Calculated properties

Crystal  Case  Method  Remark  Result
Ta-substituted 2H-MoS2 (P63/mmc, 4.17% of Mo replaced, N_Ta = 7.7×10²⁰ cm⁻³)  layered bulk crystal, periodic neutral dopants, pristine r2SCAN+rVV10 cell, no SOC  TASK on r2SCAN+rVV10 geometries  the same calculation in HSE06 missed its lab check  optical (conductivity) effective mass of holes in the c direction (undoped host, RBA, same carrier density) 1.02 m_0; hole optical effective mass perpendicular to c from the rigid bands of the pristine host at equal carrier density 0.748 m_0
GaN (space group P63mc) with 1.39% Sn occupancy of the Ga sites (6.1×10²⁰ Sn atoms per cm³)  regularly spaced neutral dopants, constrained to the pristine r2SCAN cell, no SO coupling  LAK on r2SCAN geometries  the same calculation in HSE06 missed its lab check  c-axis optical effective mass of the undoped host at the same electron density in the rigid-band approximation 0.346 m_0; optical effective mass for E ⊥ c (pure host, rigid bands, equal electron count) 0.388 m_0
Ta-doped 2H-MoSe2 (P63/mmc, 12.5% of Mo sites substituted, 2.0×10²¹ cm⁻³)  layered bulk crystal, periodic neutral dopants, pristine r2SCAN+rVV10 cell, no SOC  HSE06 on r2SCAN+rVV10 geometries  this method missed its lab check  optical (conductivity) effective mass of holes in the c direction (undoped host, RBA, same carrier density) 1.57 m_0; hole optical effective mass perpendicular to c from the rigid bands of the pristine host at equal carrier density 0.816 m_0
ZnO (hexagonal, P63mc) with 2.78% Ga occupancy on the Zn site (1.2×10²¹ cm⁻³)  regularly spaced neutral dopants, constrained to the pristine r2SCAN cell, no SO coupling  HSE06 on r2SCAN geometries  this method missed its lab check  c-axis optical effective mass of the undoped host at the same electron density in the rigid-band approximation 0.435 m_0; optical effective mass for E ⊥ c (pure host, rigid bands, equal electron count) 0.453 m_0
rhombohedral InGaZnO4 (R3m) with Si substituting for 11.1% of the Ga (1.4×10²¹ dopants per cm³)  non-SOC calculation, crystal with distinct Ga and Zn layers, ordered array of charge-neutral dopants, undoped lattice constants from r2SCAN  TASK on r2SCAN geometries  the same calculation in HSE06 missed its lab check  c-axis optical effective mass of the undoped host at the same electron density in the rigid-band approximation 0.557 m_0; optical effective mass for E ⊥ c (pure host, rigid bands, equal electron count) 0.444 m_0
GaN (P63mc) with Mg on 2.08% of the Ga sites (9.2×10²⁰ cm⁻³)  periodic array of neutral dopants, at the undoped r2SCAN lattice, no spin-orbit coupling  r²SCAN  the same calculation in HSE06 missed its lab check  optical (conductivity) effective mass of holes in the c direction (undoped host, RBA, same carrier density) 1.48 m_0; hole optical effective mass perpendicular to c from the rigid bands of the pristine host at equal carrier density 1.44 m_0
2H-WS2 (P63/mmc) with P on 6.25% of the S sites (2.3×10²¹ cm⁻³)  bulk layered crystal, periodic array of neutral dopants, at the undoped r2SCAN+rVV10 lattice, no spin-orbit coupling  LAK on r2SCAN+rVV10 geometries  the same calculation in HSE06 missed its lab check  optical (conductivity) effective mass of holes in the c direction (undoped host, RBA, same carrier density) 1.09 m_0; hole optical effective mass perpendicular to c from the rigid bands of the pristine host at equal carrier density 0.764 m_0
V-doped 2H-WS2 (P63/mmc, 12.5% of W sites substituted, 2.3×10²¹ cm⁻³)  layered bulk crystal, periodic neutral dopants, pristine r2SCAN+rVV10 cell, no SOC  LAK on r2SCAN+rVV10 geometries  the same calculation in HSE06 missed its lab check  optical (conductivity) effective mass of holes in the c direction (undoped host, RBA, same carrier density) 1.09 m_0; hole optical effective mass perpendicular to c from the rigid bands of the pristine host at equal carrier density 0.764 m_0
crystalline Si3Ge (P-4m2) with 7.5×10²⁰ cm⁻³ of Te impurities at 6.25% Ge-site occupancy  ordered alloy supercell, periodic charge-neutral doping, pristine r2SCAN lattice constants, SOC not included  HSE06 on r2SCAN geometries  this method missed its lab check  c-axis optical effective mass of the undoped host at the same electron density in the rigid-band approximation 0.470 m_0; optical effective mass for E ⊥ c (pure host, rigid bands, equal electron count) 0.435 m_0
GaN (hexagonal, P63mc) with 2.78% Si occupancy on the Ga site (1.2×10²¹ cm⁻³)  regularly spaced neutral dopants, constrained to the pristine r2SCAN cell, no SO coupling  HSE06 on r2SCAN geometries  this method missed its lab check  c-axis optical effective mass of the undoped host at the same electron density in the rigid-band approximation 0.413 m_0; optical effective mass for E ⊥ c (pure host, rigid bands, equal electron count) 0.465 m_0
GaN (P63mc) with Be on 6.25% of the Ga sites (2.7×10²¹ cm⁻³)  periodic array of neutral dopants, at the undoped r2SCAN lattice, no spin-orbit coupling  r²SCAN  the same calculation in HSE06 missed its lab check  optical (conductivity) effective mass of holes in the c direction (undoped host, RBA, same carrier density) 1.42 m_0; hole optical effective mass perpendicular to c from the rigid bands of the pristine host at equal carrier density 1.44 m_0
As-doped 2H-MoS2 (P63/mmc, 6.25% of S sites substituted, 2.3×10²¹ cm⁻³)  layered bulk crystal, periodic neutral dopants, pristine r2SCAN+rVV10 cell, no SOC  LAK on r2SCAN+rVV10 geometries  the same calculation in HSE06 missed its lab check  optical (conductivity) effective mass of holes in the c direction (undoped host, RBA, same carrier density) 1.14 m_0; hole optical effective mass perpendicular to c from the rigid bands of the pristine host at equal carrier density 0.899 m_0
4H-SiC:Sb (P63mc, [Sb] = 1.0×10²¹ cm⁻³, 2.08% of C sites)  neutral impurity under periodic boundary conditions, hexagonal-layer site surrounded by 4 Si, site-symmetry group 3m, cell held at the undoped r2SCAN lattice, without spin-orbit coupling  HSE06 on r2SCAN geometries  this method missed its lab check; another form is close in energy, and other methods may prefer it  c-axis optical effective mass of the undoped host at the same electron density in the rigid-band approximation 0.616 m_0; optical effective mass for E ⊥ c (pure host, rigid bands, equal electron count) 0.364 m_0
GaN (space group P63mc) with 2.08% O occupancy of the N sites (9.2×10²⁰ O atoms per cm³)  regularly spaced neutral dopants, constrained to the pristine r2SCAN cell, no SO coupling  r²SCAN  the same calculation in HSE06 missed its lab check  c-axis optical effective mass of the undoped host at the same electron density in the rigid-band approximation 0.389 m_0; optical effective mass for E ⊥ c (pure host, rigid bands, equal electron count) 0.437 m_0
GaN (space group P63mc) with 1.39% Ge occupancy of the Ga sites (6.1×10²⁰ Ge atoms per cm³)  regularly spaced neutral dopants, constrained to the pristine r2SCAN cell, no SO coupling  LAK on r2SCAN geometries  the same calculation in HSE06 missed its lab check  c-axis optical effective mass of the undoped host at the same electron density in the rigid-band approximation 0.346 m_0; optical effective mass for E ⊥ c (pure host, rigid bands, equal electron count) 0.388 m_0
InGaZnO4 (space group R3m) with 6.25% Ta substitution on the Ga sublattice (7.7×10²⁰ cm⁻³)  non-SOC calculation, crystal with distinct Ga and Zn layers, ordered array of charge-neutral dopants, undoped lattice constants from r2SCAN  LAK on r2SCAN geometries  the same calculation in HSE06 missed its lab check  c-axis optical effective mass of the undoped host at the same electron density in the rigid-band approximation 0.604 m_0; optical effective mass for E ⊥ c (pure host, rigid bands, equal electron count) 0.456 m_0